Calculated properties

| compound | symmetry | case | functional | remark | result |
|---|---|---|---|---|---|
| AgBiCr₂O₈ | No. 82 | Pb_Bi center | r2SCAN with HSE06 band edges | By its imaginary polar vibration the perfect crystal would distort at 0 K, and these numbers are for the undistorted form | unpaired electrons (charge +1) 0.00; unpaired electrons (charge 0) 1; unpaired electrons (charge -1) 0.00 |
| MoO3-II | P21/m | W on Mo's site | r2SCAN+rVV10 with HSE06 band edges | - | unpaired electrons (charge +3) 1; unpaired electrons (charge +2) 0.00; unpaired electrons (charge 0) 0.00 |
| Y₃ScO₄Br₄ | No. 38 | - | r2SCAN+rVV10 | - | layer strain when freed -0.3 %; layer spacing in the crystal 8.26 Å; shortest contact between layers 3.84 Å |
| MgGeO3 | Pbca | Mg vacancy, site 8c at 0.16 0.12 0.51, in the growth that favours it most | r2SCAN with HSE06 band edges | further charges may be stable | formation energy with Fermi level in mid gap 3.15 eV |
| B6As | R-3m | N on As's site | r2SCAN with HSE06 band edges | - | zero phonon line (hole capture at charge -1) 2.41 eV; relaxation energy (hole capture at charge -1) 0.64 eV; mean phonon energy (hole capture at charge -1) 45 meV; lower bound on the Huang Rhys factor (hole capture at charge -1) 14.1; classical barrier to nonradiative capture (hole capture at charge -1) 1.24 eV; emission peak if radiative (hole capture at charge -1) 1.78 eV |
| KNiCl3 | P63cm | (11-20) surface, ending in KCl over 2 Cl | r2SCAN+U | - | surface energy 0.13 J/m² |
| SrAl₂Sb₂O₇ | No. 155 | Hᵢ center | r2SCAN with HSE06 band edges | further charges may be stable | zero phonon line (hole capture at charge -1) 3.09 eV; relaxation energy (hole capture at charge -1) 1.50 eV; emission peak if radiative (hole capture at charge -1) 1.60 eV; emission width at 300 K (hole capture at charge -1) 0.69 eV |
| Y₂Co₃Si₅ (110) surface | No. 15 | terminated by Si over 2 Co | r2SCAN | - | work function 4.63 eV |